DFT results

At the DFT-PBEsol level, BaPbSn2O6 [P4/mmm, #123] shows a density of 8.166 g/cm³, a mean distance to the nearest neighbour of 2.215 Å, a lattice constant a of 4.102 Å, a lattice constant c of 8.194 Å and a mean distance from the Sn site to its 6 nearest neighbours of 2.050 Å.
According to r²SCAN+rVV10, Ga4C [P-43m] has a density of states within about 0.2 eV of the Fermi level of 0.311 states/eV per atom.
At the DFT-PBEsol level, Pb3ZrTi2O9 [P4mm, #99] (+1% equibiaxial strain in (001)) shows a lattice constant a of 3.993 Å, a lattice constant c of 12.39 Å, a density of 8.010 g/cm³, a mean distance to the nearest neighbour of 2.053 Å, a shortest distance from Zr to its first shell of neighbours of 1.978 Å and a longest distance from Zr to its first shell of neighbours of 2.049 Å.
At the DFT-PBEsol level, Hf2TiO6 [I4/mmm, #139] shows a volume of 10 Å³ per atom.
According to PBE+D3(BJ), W2MoReS8 [P3m1, #156] (uniaxial strain ∥ [11-20]: +2.4%) has a volume of 17 Å³ per atom.
According to DFT (LDA), TiNbN2 [I41/amd] has a volume of 10 Å³ per atom.
According to PET-OMat-S (machine-learned potential), Ni7Sn4 [P-6m2] has a shear modulus (Hill average) of 44.91 GPa, a Young's modulus (Hill average) of 121.5 GPa, an elastic constant C11 of 225.5 GPa, an elastic constant C12 of 144.1 GPa, an elastic constant C13 of 65.30 GPa and an elastic constant C33 of 238.6 GPa.
At the SevenNet-l3i5 (machine-learned potential) level, ordered AlP0.25As0.5Sb0.25 [R3m, #160] shows a volume of 24 Å³ per atom.
According to DFT-PBE, WPb2 [P6222, #180] (pressurized to 1 GPa) has a density of states within about 0.2 eV of the Fermi level of 0.683 states/eV per atom.
According to DFT (LDA), Li7TaSe6 [R3, #146] has a volume of 19 Å³ per atom.
According to DFT-PBEsol, Ba3Ge2 [P43212, #96] has a lowest optical phonon at the zone centre (negative if imaginary) of 29.01 cm⁻¹.
According to RPBE, BaCdSb2 [I4/mmm] (-4.5% biaxial strain in the (001) plane) has a volume of 32 Å³ per atom.
At the DFT-PBE level, wurtzite CdTe [P63mc] shows a shear modulus (Hill average) of 12.92 GPa, a Young's modulus (Hill average) of 34.50 GPa, an elastic constant C11 of 53.10 GPa, an elastic constant C12 of 28.24 GPa and an elastic constant C13 of 22.37 GPa. Experimentally, CdTe (F-43m) has a shear modulus of 14 GPa (polycrystal, 298 K) and a Young's modulus of 38.1 GPa (literature aggregate value).
According to revPBE, BiAlO3 [R3m] (+2.4% biaxial strain in the (0001) plane) has an energy relative to the unstrained cell of 12.94 meV/atom and a mean in-plane stress, positive in tension of 6.936 GPa.
At the DFT-PBEsol level, ordered Ba1.5Sr1.5MnN3 [P-6, #174] (+4.5% equibiaxial strain in (0001)) shows a strain normal to the (0001) plane of -2.962 %.
According to DFT-PBEsol, SiC2 [P-3m1, #164] (-0.5% equibiaxial strain in (0001)) has a volume of 9 Å³ per atom.